First-principles data

AuNa3Te2 (R-3c) by WC => hole effective mass (harmonic mean over directions) 0.775 m₀, G$_{VRH}$ 8.37 GPa, Young's modulus (Voigt–Reuss–Hill average) 22.22 GPa, stiffness matrix element C11 29.05 GPa, stiffness matrix element C12 17.62 GPa
Li$_{2}$GaO$_{2}$F (P-3m1, no. 164) by DFT-PBEsol (remark: doubtful) => hole effective mass (harmonic mean over directions) 1.367 m₀
SrLa2SnO6 (R-3) by r2SCAN+rVV10 => hole effective mass (harmonic mean over directions) 1.195 m₀
Cd3HgS3Te (R3m) by TASK => hole effective mass (harmonic mean over directions) 0.356 m₀
Ba$_{4}$SbTe$_{2}$Cl (I4/mmm, no. 139) by mBEEF => hole effective mass (harmonic mean over directions) 0.479 m₀
Au3PS4 (Pmn21) by DFT-PBEsol (remark: doubtful: it relaxed to a cell whose proportions differ from the given one's by over 8%) => hole effective mass (harmonic mean over directions) 1.135 m₀
MgCdSn2P2As2 (P1) by mBJ => hole effective mass (harmonic mean over directions) 0.260 m₀
YScV$_{2}$O$_{8}$ (I-4, no. 82) by DFT-r2SCAN => hole effective mass (harmonic mean over directions) 1.984 m₀, largest normal-mode wavenumber at the simulation cell's Brillouin-zone center 841.5 cm^-1, alloy formation enthalpy from the I41/a parent compounds ScVO$_{4}$ and YVO$_{4}$ 13.05 meV atom⁻¹
Ag$_{2}$TeI$_{6}$ (R-3, no. 148) by TM => hole effective mass (harmonic mean over directions) 0.801 m₀
RbMgAgTe$_{2}$ (I-4m2, no. 119) by DFT (LDA) (remark: doubtful) => hole effective mass (harmonic mean over directions) 0.972 m₀
ScClI2 (C2/m) by rVV10 => hole effective mass (harmonic mean over directions) 0.774 m₀, G$_{VRH}$ 6.28 GPa, Young's modulus (Voigt–Reuss–Hill average) 16.39 GPa, Poisson's ratio (Voigt–Reuss–Hill average) 0.305
CsRbPb$_{2}$STe$_{2}$ (Cm, no. 8) by vdW-DF3-opt2 => hole effective mass (harmonic mean over directions) 1.064 m₀, alloy formation enthalpy from the C2/m parent compounds Cs$_{2}$Pb$_{2}$STe$_{2}$ and Rb$_{2}$Pb$_{2}$STe$_{2}$ 1.840 meV atom⁻¹
LaAg2GaS4 (I-4) by MS-B86bl => hole effective mass (harmonic mean over directions) 1.948 m₀
CsYTe2 (R3m) by optB88-vdW => hole effective mass (harmonic mean over directions) 0.453 m₀
Zn2HgBeS4 (R3m) by r2SCAN+D3(BJ)+SOC => hole effective mass (harmonic mean over directions) 0.552 m₀
CdGa$_{2}$Se$_{3}$Te (P1, no. 1) by DFT (LDA) => hole effective mass (harmonic mean over directions) 0.261 m₀